Relaxed structures from a DFT study of an O vacancy near the interface of amorphous Al2O3 on monolayer WSe2

They can include metastable forms and reference structures, such as a clean host or a free molecule. Learned potentials proposed many of the starting structures, and made any amorphous part.

A periodic cell (Al64H8O99Se32W16), relaxed in HSE06+D3(BJ):
219
Lattice="13.1978 0 0 0 11.4296 0 0 0 19.3007" pbc="T T T"
Se 0.673 0.861 1.646
Se 3.963 0.874 1.603
Se 7.275 0.88 1.612
Se 10.567 0.882 1.647
Se 2.306 3.718 1.618
Se 5.619 3.716 1.618
Se 0.648 6.579 1.631
Se 3.965 6.56 1.583
Se 7.277 6.567 1.602
Se 2.305 9.442 1.59
Se 5.616 9.444 1.579
Se 8.924 9.447 1.607
Se 12.206 9.454 1.621
Se 8.912 3.737 1.654
Se 12.199 3.757 1.686
Se 10.564 6.6 1.66
W 3.965 8.474 3.222
W 7.258 8.484 3.238
W 5.615 11.347 3.249
W 0.675 2.778 3.297
W 3.96 2.773 3.27
W 7.263 2.773 3.286
W 10.554 2.781 3.31
W 2.325 5.624 3.26
W 5.616 5.63 3.257
W 8.909 5.639 3.296
W 12.207 5.65 3.316
W 0.666 8.498 3.262
W 10.563 8.504 3.287
W 2.331 11.338 3.263
W 8.906 11.344 3.274
W 12.219 11.346 3.29
Se 0.688 0.862 4.921
Se 3.976 0.863 4.917
Se 7.251 0.859 4.924
Se 10.552 0.858 4.939
Se 2.327 3.733 4.939
Se 5.606 3.731 4.925
Se 0.69 6.594 4.917
Se 3.97 6.585 4.897
Se 7.245 6.6 4.917
Se 2.343 9.421 4.892
Se 5.596 9.43 4.878
Se 8.882 9.43 4.905
Se 12.224 9.445 4.934
Se 8.896 3.731 4.956
Se 12.218 3.73 4.96
Se 10.552 6.611 4.953
H 1.388 7.465 7.041
H 1.708 11.148 7.119
H 9.545 6.24 7.445
O 12.343 0.605 7.696
H 7.44 8.508 7.763
O 6.963 9.349 7.813
O 9.71 10.283 7.778
O 1.478 10.543 7.828
O 1.399 2.241 7.924
O 9.453 5.434 7.952
O 1.323 7.602 7.996
Al 10.629 0.411 8.062
O 4.218 7.497 8.114
O 9.104 1.145 8.235
O 6.865 6.121 8.156
O 6.616 0.448 8.318
O 7.072 3.39 8.328
O 12.02 6.029 8.348
O 4.287 1.935 8.398
O 11.668 3.258 8.363
O 12.137 8.984 8.364
Al 8.033 10.888 8.384
Al 12.972 2.187 8.466
O 4.392 4.727 8.531
Al 5.31 8.929 8.495
O 4.224 10.301 8.607
Al 13.003 10.577 8.602
Al 5.378 3.294 8.705
Al 12.865 7.403 8.741
Al 10.921 4.756 8.842
Al 7.94 4.96 8.827
Al 5.36 6.301 8.9
Al 5.052 0.413 8.984
Al 2.729 7.322 9.043
Al 2.613 2.016 9.074
Al 8.262 2.342 9.118
Al 10.571 9.458 9.068
Al 2.449 10.283 9.365
O 9.313 3.708 9.552
O 11.355 11.039 9.654
O 5.911 8.008 9.83
O 2.312 5.843 9.871
O 9.772 8.212 9.9
O 2.709 0.481 10.009
O 0.727 10.089 10.035
O 8.372 10.475 10.114
O 13.152 1.733 10.232
Al 3.603 4.604 10.191
O 2.878 8.671 10.203
O 2.473 3.183 10.427
O 5.281 3.371 10.527
O 0.118 7.417 10.483
O 7.731 1.729 10.646
O 5.096 0.617 10.726
O 7.593 5.015 10.668
O 10.641 5.503 10.665
O 4.911 5.9 10.65
Al 1.008 5.966 11.127
Al 8.537 8.956 11.132
Al 11.949 0.721 11.152
Al 9.229 4.44 11.25
O 0.06 4.444 11.272
Al 10.692 7.247 11.298
Al 8.556 0.277 11.449
Al 13.179 9.204 11.382
Al 6.139 1.798 11.54
Al 0.907 2.78 11.502
Al 5.747 7.654 11.503
Al 6.016 4.734 11.581
Al 3.516 0.601 11.652
O 10.234 0.925 11.659
O 11.461 8.846 11.72
O 9.079 7.448 11.988
Al 2.988 8.663 11.992
O 6.903 8.915 12.019
O 10.433 3.472 12.172
Al 11.725 4.71 12.183
O 12.627 10.827 12.242
O 3.597 10.351 12.388
O 1.862 1.006 12.526
O 2.014 6.197 12.491
O 1.311 8.857 12.543
O 9.074 10.084 12.492
O 7.059 0.42 12.551
O 12.547 1.835 12.642
O 6.596 3.272 12.633
O 6.431 6.348 12.635
O 4.375 7.786 12.624
O 11.664 6.459 12.664
O 4.303 1.877 12.783
O 4.511 4.753 13.023
O 1.799 3.446 13.061
O 8.728 5.099 13.118
Al 10.834 9.997 13.072
Al 10.592 1.916 13.223
Al 8.088 6.737 13.158
Al 0.316 0.5 13.466
Al 7.37 9.652 13.597
Al 2.638 5.104 13.708
O 8.729 2.195 13.78
O 12.228 4.275 13.836
Al 4.997 6.456 13.796
Al 2.741 1.957 13.868
Al 5.198 3.2 13.9
Al 7.939 3.754 13.869
O 10.807 0.077 14.043
Al 7.505 0.997 14.133
Al 3.949 10.374 14.112
Al 11.81 7.066 14.288
O 7.888 8.032 14.343
Al 1.185 8.966 14.278
Al 0.495 3.543 14.372
O 10.981 8.686 14.373
O 5.578 9.967 14.6
O 0.496 10.541 14.689
O 3.329 0.456 14.833
O 0.937 1.848 14.837
O 6.558 4.302 14.839
O 3.57 6.191 14.822
O 2.884 9.104 14.824
O 7.923 10.872 14.785
O 6.134 1.806 14.903
O 3.679 3.173 14.949
O 0.219 7.64 14.928
O 10.994 2.315 14.984
O 1.43 4.89 15.032
Al 11.229 4.058 15.328
O 5.851 6.947 15.434
O 11.117 5.946 15.48
Al 10.639 0.64 15.723
O 9.437 4.179 15.923
Al 7.567 7.646 16.08
Al 10.571 8.941 16.113
O 12.84 3.598 16.245
Al 4.408 6.43 16.331
O 8.977 1.197 16.408
Al 5.77 10.175 16.372
O 12.245 0.496 16.523
Al 6.64 4.702 16.537
O 9.414 7.705 16.514
O 9.926 10.469 16.527
Al 0.199 10.556 16.511
Al 8.238 10.922 16.532
Al 3.207 0.547 16.597
Al 0.264 1.828 16.629
Al 3.042 8.971 16.638
Al 6.043 1.799 16.678
Al 3.69 3.431 16.713
Al 0.943 4.801 16.711
Al 9.662 5.933 16.663
Al 0.203 7.793 16.748
O 7.177 9.236 16.806
O 7.778 5.984 16.857
O 12.165 9.055 16.873
O 4.069 10.41 16.933
Al 8.983 2.82 17.002
O 4.874 4.8 16.977
O 1.353 9.164 16.976
O 6.584 0.183 17.06
O 1.506 0.495 17.051
O 7.174 3.109 17.23
O 3.769 7.622 17.332
O 2.11 3.651 17.362
O 0.42 6.261 17.447
O 10.237 2.865 18.22
O 10.479 5.484 18.155
H 11.384 5.802 18.221
H 11.795 2.356 18.343
O 12.785 2.145 18.383
H 10.413 3.821 18.389
H 13.194 2.828 18.924

A periodic cell (Al64H8O100Se32W16), relaxed in r2SCAN+rVV10:
220
Lattice="13.1978 0 0 0 11.4296 0 0 0 19.3007" pbc="T T T"
Se 5.486 9.371 1.549
Se 0.539 0.787 1.643
Se 3.836 0.8 1.571
Se 7.145 0.808 1.583
Se 10.438 0.816 1.618
Se 2.171 3.645 1.582
Se 5.486 3.643 1.587
Se 8.785 3.665 1.621
Se 12.067 3.686 1.646
Se 0.514 6.502 1.594
Se 3.831 6.485 1.55
Se 7.144 6.498 1.57
Se 10.429 6.531 1.629
Se 2.177 9.358 1.56
Se 8.793 9.377 1.576
Se 12.075 9.378 1.589
W 2.188 5.551 3.241
W 5.483 5.558 3.238
W 0.531 8.414 3.244
W 3.838 8.394 3.206
W 7.128 8.413 3.221
W 2.212 11.258 3.245
W 5.486 11.274 3.234
W 0.539 2.721 3.281
W 3.826 2.7 3.252
W 7.134 2.702 3.268
W 10.429 2.718 3.295
W 8.776 5.569 3.277
W 12.076 5.574 3.295
W 10.433 8.434 3.268
W 8.778 11.274 3.259
W 12.081 11.266 3.279
Se 0.563 0.792 4.908
Se 3.845 0.791 4.917
Se 7.122 0.789 4.922
Se 10.427 0.793 4.939
Se 2.195 3.665 4.936
Se 5.475 3.659 4.92
Se 0.549 6.511 4.921
Se 3.835 6.506 4.896
Se 7.114 6.528 4.913
Se 10.422 6.538 4.945
Se 2.21 9.336 4.885
Se 5.468 9.356 4.878
Se 8.755 9.358 4.902
Se 12.093 9.367 4.935
Se 8.766 3.664 4.954
Se 12.087 3.666 4.966
H 1.491 8.09 7.119
H 1.756 11.197 7.14
H 9.585 6.261 7.442
O 12.378 0.608 7.675
H 7.485 8.516 7.727
O 7.004 9.361 7.78
O 9.743 10.282 7.753
O 1.523 10.544 7.813
O 1.441 2.218 7.901
O 9.495 5.446 7.942
Al 10.661 0.416 8.037
O 1.382 7.666 7.983
O 6.909 6.138 8.138
O 4.265 7.517 8.103
O 9.133 1.147 8.222
O 6.651 0.461 8.309
O 11.698 3.255 8.349
O 7.104 3.401 8.315
O 12.074 6.025 8.335
O 12.182 8.989 8.333
O 4.32 1.943 8.394
Al 13.009 2.186 8.448
Al 8.067 10.891 8.363
O 4.428 4.745 8.525
Al 5.36 8.946 8.484
O 4.259 10.312 8.601
Al 13.04 10.587 8.596
Al 5.409 3.305 8.698
Al 12.917 7.41 8.71
Al 10.96 4.76 8.833
Al 7.979 4.97 8.814
Al 5.402 6.316 8.888
Al 5.089 0.423 8.982
Al 2.776 7.343 9.033
Al 10.608 9.451 9.039
Al 2.647 2.021 9.072
Al 8.289 2.346 9.108
Al 2.488 10.289 9.372
O 9.348 3.71 9.536
O 11.39 11.036 9.637
O 2.333 5.86 9.843
O 5.971 8.027 9.823
O 9.798 8.209 9.873
O 2.738 0.489 10.016
O 0.764 10.093 10.029
O 8.391 10.481 10.1
O 13.191 1.731 10.218
Al 3.63 4.624 10.185
O 2.932 8.68 10.213
O 2.501 3.196 10.421
O 5.314 3.385 10.526
O 0.15 7.428 10.465
O 7.762 1.742 10.646
O 4.945 5.925 10.646
O 5.132 0.625 10.727
O 7.626 5.025 10.661
O 10.675 5.505 10.651
Al 11.983 0.72 11.138
Al 1.037 5.977 11.114
Al 8.554 8.958 11.114
Al 9.26 4.434 11.24
O 0.092 4.451 11.254
Al 10.725 7.253 11.277
Al 8.583 0.279 11.443
Al 0.016 9.204 11.378
Al 6.17 1.811 11.55
Al 0.936 2.789 11.502
Al 5.78 7.66 11.5
Al 6.05 4.747 11.588
Al 3.553 0.605 11.662
O 10.268 0.921 11.65
O 11.488 8.855 11.701
O 9.111 7.453 11.975
Al 3.028 8.667 12.004
O 6.927 8.927 12.026
O 10.471 3.467 12.155
Al 11.757 4.717 12.168
O 12.665 10.829 12.239
O 3.637 10.357 12.407
O 1.903 1.009 12.54
O 2.053 6.206 12.479
O 1.344 8.862 12.547
O 9.103 10.086 12.484
O 7.088 0.426 12.559
O 12.586 1.842 12.635
O 6.637 3.287 12.646
O 6.475 6.355 12.641
O 11.708 6.472 12.648
O 4.415 7.791 12.639
O 4.346 1.883 12.797
O 4.552 4.769 13.024
O 1.829 3.461 13.064
O 8.782 5.103 13.125
Al 10.863 9.999 13.066
Al 10.625 1.917 13.218
Al 8.137 6.741 13.164
Al 0.35 0.503 13.47
Al 7.407 9.654 13.606
Al 2.667 5.116 13.717
O 8.769 2.196 13.777
O 12.256 4.284 13.822
Al 5.04 6.469 13.809
Al 2.776 1.965 13.892
Al 5.238 3.215 13.915
Al 7.992 3.765 13.899
O 10.846 0.077 14.048
Al 7.545 0.997 14.144
Al 3.988 10.387 14.138
Al 11.854 7.068 14.281
Al 1.224 8.971 14.286
Al 0.524 3.564 14.377
O 7.936 8.034 14.354
O 11.018 8.689 14.37
O 5.618 9.966 14.629
O 0.54 10.552 14.702
O 3.607 6.199 14.838
O 2.923 9.105 14.846
O 7.973 10.87 14.795
O 3.364 0.465 14.871
O 6.181 1.81 14.932
O 0.98 1.869 14.852
O 3.708 3.207 14.948
O 6.597 4.315 14.862
O 0.258 7.646 14.942
O 11.027 2.319 14.977
O 1.444 4.921 15.045
Al 11.253 4.063 15.317
O 11.143 5.95 15.466
O 5.89 6.963 15.455
Al 10.684 0.651 15.732
O 9.45 4.179 15.913
Al 7.61 7.644 16.094
Al 10.612 8.949 16.114
O 12.843 3.616 16.239
Al 4.444 6.441 16.349
O 9.007 1.207 16.416
Al 5.809 10.153 16.41
O 12.292 0.518 16.536
O 9.459 7.712 16.527
O 9.975 10.479 16.541
Al 0.241 10.576 16.527
Al 8.284 10.914 16.549
Al 3.255 0.538 16.647
Al 0.319 1.87 16.644
Al 6.676 4.707 16.566
Al 6.132 1.771 16.707
Al 3.683 3.498 16.708
Al 0.934 4.814 16.733
Al 9.706 5.94 16.666
Al 3.077 8.971 16.664
Al 0.234 7.811 16.767
O 7.227 9.223 16.83
O 7.821 5.986 16.886
O 12.201 9.077 16.879
Al 9.018 2.829 17.02
O 4.907 4.808 16.996
O 1.39 9.178 17.004
O 4.11 10.401 16.97
O 6.643 0.157 17.089
O 1.547 0.518 17.092
O 4.383 1.883 17.161
O 7.204 3.111 17.263
O 2.103 3.656 17.343
O 3.797 7.618 17.368
O 0.414 6.276 17.474
O 10.557 5.478 18.136
O 10.286 2.878 18.223
H 11.473 5.781 18.189
H 11.862 2.444 18.33
O 12.868 2.299 18.362
H 10.472 3.84 18.392
H 13.052 1.631 19.047

A periodic cell (Al128H16O199Se64W32, charge +2), relaxed in HSE06+D3(BJ):
439
Lattice="13.1978 11.4296 0 -13.1978 11.4296 0 0 0 19.3007" pbc="T T T"
Se 2.274 3.7 1.632
Se -5.943 6.545 1.616
Se 3.938 6.537 1.6
Se 7.249 6.547 1.623
Se -7.607 9.424 1.588
Se -4.298 9.426 1.623
Se -1.017 9.43 1.637
Se 2.282 9.416 1.605
Se 5.593 9.422 1.598
Se 8.895 9.433 1.63
Se -9.257 12.292 1.611
Se -5.947 12.291 1.628
Se 3.941 12.278 1.615
Se 7.25 12.29 1.633
Se -7.607 15.127 1.637
Se 2.282 15.123 1.623
Se 5.598 15.123 1.631
Se 0.619 17.987 1.64
Se 3.943 17.968 1.59
Se 2.277 20.849 1.597
Se -1.022 20.872 1.639
Se 0.63 0.859 1.679
Se -1.027 3.741 1.7
Se -2.658 6.577 1.683
Se 0.621 6.554 1.652
Se -2.655 12.29 1.667
Se 0.646 12.263 1.659
Se 10.537 12.301 1.676
Se -4.312 15.14 1.673
Se 8.892 15.147 1.678
Se -1.029 15.162 1.7
Se -2.659 18.015 1.713
W -9.26 8.453 3.229
W -5.968 8.463 3.249
W 3.941 8.451 3.239
W -2.665 2.77 3.34
W 0.642 2.775 3.32
W -4.317 5.621 3.316
W -1.019 5.625 3.34
W 2.3 5.601 3.278
W 5.588 5.61 3.276
W -2.661 8.485 3.304
W 0.64 8.476 3.278
W 7.233 8.463 3.259
W -10.89 11.32 3.264
W -7.611 11.327 3.258
W -4.319 11.322 3.292
W -1.003 11.322 3.307
W 2.307 11.316 3.274
W 5.59 11.326 3.267
W 8.877 11.326 3.3
W 12.186 11.325 3.316
W -9.27 14.184 3.286
W -5.963 14.18 3.304
W -2.669 14.189 3.331
W 0.647 14.184 3.305
W 3.935 14.179 3.279
W 7.238 14.183 3.305
W -4.325 17.041 3.319
W -1.008 17.049 3.335
W 2.3 17.033 3.262
W 5.589 17.039 3.268
W -2.661 19.929 3.309
W 0.636 19.909 3.271
Se 0.67 0.845 4.933
Se -5.983 6.582 4.931
Se 0.666 6.575 4.935
Se 3.944 6.564 4.917
Se 7.216 6.579 4.939
Se -7.631 9.409 4.887
Se -4.345 9.407 4.918
Se -0.998 9.423 4.95
Se 2.318 9.399 4.903
Se 5.57 9.41 4.897
Se 8.854 9.412 4.929
Se -9.251 12.269 4.926
Se -5.977 12.265 4.938
Se 0.667 12.271 4.931
Se 3.948 12.273 4.929
Se 7.221 12.272 4.945
Se -7.621 15.139 4.942
Se 2.302 15.142 4.942
Se 5.576 15.141 4.937
Se 0.672 18.002 4.92
Se 3.942 17.994 4.904
Se 2.317 20.836 4.893
Se -1.005 3.717 4.993
Se 2.302 3.716 4.962
Se -2.674 6.594 4.972
Se -2.669 12.263 4.956
Se 10.527 12.272 4.966
Se -4.329 15.134 4.976
Se -0.999 15.134 4.978
Se 8.867 15.145 4.978
Se -2.67 18.021 4.963
Se -0.995 20.854 4.956
H 1.325 18.733 6.992
H 1.407 7.421 7.056
H -11.331 10.82 7.105
H 1.743 11.043 7.06
H -3.614 6.205 7.413
H -3.648 17.671 7.405
H -5.746 8.509 7.725
O -0.84 12.022 7.681
O 12.394 12.012 7.712
H 7.457 8.494 7.767
O -6.228 9.344 7.815
O 6.977 9.332 7.832
O -3.482 10.275 7.757
O 9.736 10.287 7.771
O 1.495 10.515 7.822
O -11.65 10.44 7.924
O 1.405 13.673 7.906
O -3.745 16.872 7.922
O 1.307 18.954 7.936
O 1.416 2.28 7.954
O -3.714 5.422 7.953
O 1.335 7.573 8.009
Al -2.562 11.835 8.015
Al 10.665 11.844 8.045
O 4.217 7.482 8.131
O 4.246 18.909 8.093
O -6.307 6.125 8.152
O 6.857 6.128 8.16
O -4.091 12.563 8.214
O 9.135 12.57 8.238
O -6.583 11.871 8.341
O 6.636 11.874 8.299
O -1.531 14.669 8.348
O -6.126 14.822 8.306
O 7.118 14.821 8.311
O -1.174 17.44 8.331
O -1.534 3.218 8.374
O -1.144 5.994 8.37
O -1.048 8.969 8.356
Al -5.161 10.884 8.363
Al 8.056 10.89 8.368
O -8.91 13.345 8.409
O 4.31 13.349 8.371
Al -0.219 13.605 8.442
O -1.035 20.415 8.375
Al -0.205 2.177 8.479
O 4.391 4.715 8.543
Al -7.867 8.906 8.507
Al 5.324 8.91 8.502
O 4.431 16.135 8.482
O 4.241 10.285 8.61
Al -0.18 10.564 8.581
Al -0.143 21.992 8.62
Al -0.324 7.388 8.74
O -8.957 10.253 8.718
Al -7.82 14.706 8.686
Al 5.419 14.701 8.655
Al -0.336 18.821 8.713
Al -2.258 4.731 8.848
Al -5.232 4.966 8.818
Al -2.282 16.172 8.801
Al -5.254 16.392 8.793
Al 5.357 6.291 8.914
Al 5.383 17.718 8.893
Al -2.617 9.456 9.043
Al -8.149 11.824 9.013
Al 5.074 11.828 8.965
Al 2.633 13.421 9.031
Al 2.729 18.687 8.954
Al 2.733 7.314 9.065
Al 10.592 9.467 9.063
Al -10.58 13.418 9.097
Al -4.93 13.773 9.08
Al 8.305 13.78 9.112
Al 2.465 10.272 9.355
Al -10.717 10.209 9.507
O -3.879 15.145 9.511
O -3.852 3.713 9.572
O -1.836 11.036 9.635
O 11.37 11.041 9.664
O -7.273 7.976 9.84
O 2.301 17.198 9.788
O 2.329 5.847 9.932
O 5.893 7.987 9.856
O -3.404 8.218 9.899
O -3.42 19.648 9.879
O 0.737 10.092 10.023
O -10.485 11.895 10.036
O 2.72 11.902 9.992
O -4.809 10.476 10.097
O 8.369 10.477 10.105
Al 3.629 15.99 10.118
O 0.731 21.522 10.095
Al 3.605 4.583 10.189
O 2.885 8.668 10.22
O -0.041 13.166 10.222
O 2.814 19.925 10.232
O -0.034 1.729 10.255
O 2.497 14.585 10.394
O 2.497 3.165 10.466
O 0.121 7.424 10.49
O -7.877 14.791 10.522
O 5.31 14.79 10.489
O 0.106 18.818 10.464
O -5.433 13.192 10.634
O 7.746 13.167 10.631
O -2.547 16.933 10.648
O 4.875 17.302 10.626
O -5.585 5.024 10.659
O -2.531 5.509 10.681
O 4.912 5.872 10.675
O 5.11 12.049 10.71
O -8.094 12.088 10.742
O -5.586 16.448 10.652
Al 0.995 17.353 11.012
Al -4.644 8.963 11.116
Al 8.521 8.954 11.105
Al -1.243 12.147 11.121
Al 11.944 12.15 11.143
Al 0.999 5.979 11.151
Al -3.959 15.864 11.212
O 0.091 4.439 11.309
Al -3.945 4.456 11.258
Al -2.488 7.257 11.292
O 0.073 15.869 11.268
Al -2.515 18.685 11.27
Al -0.007 9.212 11.37
Al -4.624 11.717 11.403
Al 8.56 11.714 11.427
Al -0.04 20.638 11.404
Al 0.925 2.751 11.531
Al 5.725 7.642 11.532
Al -7.466 7.72 11.522
Al 6.152 13.244 11.503
Al -7.034 13.263 11.501
Al 0.945 14.188 11.461
Al -7.14 16.162 11.548
Al 6.027 16.177 11.538
Al 3.533 12.044 11.626
O -1.722 8.858 11.727
Al -9.668 12.014 11.671
O -2.949 12.349 11.651
O 10.234 12.371 11.652
O -1.754 20.284 11.711
O -4.136 18.869 11.948
O -4.101 7.468 11.989
Al 2.992 8.686 12.004
O -6.284 8.945 12.012
O 6.888 8.906 12.022
Al 2.763 19.473 11.991
O -2.765 14.903 12.134
Al -1.486 16.156 12.145
O -2.74 3.502 12.213
Al -1.443 4.729 12.208
O -0.556 10.844 12.226
O -9.63 10.369 12.327
O -0.595 22.26 12.277
O 3.602 10.366 12.388
O 2.11 17.746 12.351
O 1.315 8.886 12.549
O -4.115 10.098 12.49
O 9.062 10.088 12.476
O -6.123 11.847 12.5
O 7.065 11.861 12.534
O -11.367 12.503 12.537
O 1.86 12.486 12.484
O 1.943 6.248 12.566
O -6.761 6.37 12.604
O -6.62 14.723 12.647
O 6.596 14.719 12.615
O 1.256 20.238 12.574
O -0.663 1.85 12.664
O 6.418 6.32 12.655
O -1.518 6.484 12.674
O 4.339 7.746 12.668
O -8.823 7.778 12.668
O -0.656 13.282 12.653
O -1.541 17.902 12.651
O -8.896 13.324 12.84
O 4.306 13.325 12.762
Al -2.347 10.02 13.043
O 1.818 14.939 12.993
O 4.509 16.201 12.996
O 1.814 3.471 13.13
O 4.435 4.756 13.097
O -4.468 5.113 13.11
Al -5.105 6.748 13.137
Al 10.821 10.027 13.052
O -4.467 16.539 13.122
Al -5.11 18.179 13.142
Al -2.598 13.371 13.192
Al 10.596 13.36 13.218
Al 0.33 11.954 13.439
Al 0.299 0.521 13.467
Al 2.622 5.101 13.647
Al -5.791 9.661 13.576
Al 7.391 9.689 13.568
O -4.456 13.646 13.737
Al 2.683 16.53 13.657
Al 4.998 6.422 13.838
Al 2.746 13.412 13.843
O 8.733 13.648 13.783
O -1.007 15.696 13.797
Al 5.04 17.867 13.797
O -0.905 4.335 13.877
Al -10.432 13.386 13.886
Al -7.989 14.601 13.948
Al 5.201 14.639 13.869
Al -5.266 15.202 13.865
Al 7.933 15.202 13.857
Al -9.254 10.259 13.982
O -2.351 11.524 14.029
O 10.769 11.538 14.031
Al -5.65 12.422 14.044
Al 3.957 10.401 14.112
Al 7.502 12.45 14.11
Al -1.406 7.125 14.286
O -5.311 8.041 14.331
O 7.947 8.069 14.309
Al 1.183 9.007 14.281
Al 0.491 15.002 14.294
Al -1.406 18.531 14.266
Al 1.157 20.429 14.293
Al 0.513 3.549 14.448
O -2.23 8.746 14.381
O -2.217 20.156 14.364
O -7.643 9.964 14.6
O 5.589 10.009 14.585
O 0.524 10.597 14.684
O 0.494 22.007 14.728
O -10.341 9.079 14.846
O 2.888 9.117 14.837
O -5.271 10.891 14.779
O 7.931 10.905 14.776
O -9.91 11.811 14.779
O 3.341 11.918 14.812
O 0.996 13.343 14.802
O 6.547 15.776 14.816
O 3.576 17.625 14.797
O 0.915 1.847 14.899
O 0.202 7.693 14.943
O -6.946 13.246 14.928
O 6.149 13.275 14.898
O 3.667 14.659 14.891
O -6.654 15.74 14.863
O 1.4 16.387 14.93
O 0.192 19.099 14.932
O -2.187 2.348 14.993
O 3.627 5.985 15.04
O -2.284 13.759 15.01
O -9.447 14.48 15.087
O 1.585 4.791 15.176
Al -1.996 4.109 15.311
O 5.835 7.129 15.346
Al -1.964 15.52 15.306
O -2.125 5.995 15.449
O -7.348 6.956 15.436
O -2.072 17.415 15.474
Al -2.412 12.095 15.684
Al 10.566 12.095 15.7
O -3.767 4.217 15.92
O -3.736 15.655 15.902
Al 7.6 7.717 16.029
Al -5.64 7.676 16.064
Al -2.637 9.054 16.11
Al -2.647 20.401 16.094
Al 3.344 4.339 16.215
O -0.381 15.077 16.183
O -0.369 3.638 16.272
Al 4.41 17.846 16.313
Al 4.568 6.642 16.428
Al -7.511 10.196 16.36
Al 5.78 10.198 16.354
Al -10.377 11.582 16.394
O 8.957 12.669 16.424
O -3.788 7.808 16.526
O 9.902 10.491 16.513
O -3.276 10.638 16.515
Al 0.261 10.666 16.513
Al -5.018 10.864 16.537
Al 8.224 10.943 16.533
O 12.136 11.898 16.522
O -0.855 12.056 16.522
O -4.57 12.763 16.489
Al 6.645 16.168 16.517
O -3.774 19.17 16.527
Al 0.061 21.951 16.533
Al 0.087 1.824 16.611
Al -10.195 8.858 16.648
Al 3.266 12.009 16.581
Al -6.35 13.186 16.571
Al 3.638 14.918 16.645
Al -6.571 16.176 16.562
Al 0.909 16.268 16.616
Al -3.557 17.4 16.622
Al -3.536 6.005 16.657
Al 3.03 9.061 16.658
Al 6.119 13.242 16.672
Al 0.441 13.395 16.652
O -5.45 17.487 16.74
Al 0.178 19.22 16.749
O -5.412 6.03 16.832
Al 0.144 7.904 16.759
O -6.057 9.268 16.779
O 7.19 9.268 16.791
Al 0.831 4.872 16.872
O -1.048 9.203 16.857
O -9.234 10.362 16.949
O 4.094 10.461 16.915
O 4.854 16.223 16.949
O -1.065 20.483 16.889
O 4.918 4.99 16.992
O 1.343 9.226 16.989
O 1.581 11.97 17.035
Al 8.99 14.299 17.013
O 1.327 20.616 16.966
O -6.712 11.59 17.105
O 6.6 11.625 17.058
O -11.871 11.913 17.122
O 4.368 13.346 17.111
Al -4.102 14.384 17.072
O 7.177 14.586 17.224
O 1.991 14.966 17.184
O -5.922 14.705 17.343
O 0.229 6.363 17.449
O 3.82 7.774 17.392
O 0.562 17.724 17.422
O 3.767 18.988 17.362
O 2.236 4.09 17.503
O -2.726 5.548 18.139
O -2.914 16.827 18.134
O -2.95 2.935 18.224
H -1.831 5.888 18.23
O -2.797 14.237 18.192
O -0.447 2.265 18.347
H -1.45 2.467 18.367
H -2.787 3.896 18.394
O -0.239 13.661 18.391
H -1.234 13.804 18.361
H -2.648 15.187 18.423
H -2.774 17.438 18.858
H 0.143 14.335 18.961
H -0.225 1.646 19.059
